Simulation summary

We ran r²SCAN on Si-site As at the symmetric tilt grain boundary with (114) boundary plane and [1-10] tilt axis in C11b WSi2 (substituting for Si 0.2 Å from the boundary plane, one solute atom per 0.82 nm²) (remark: not checked against measurements) and found that its E_seg vs. substitutional solute in bulk WSi2 (E_seg < 0: segregation favored) is -0.29 eV.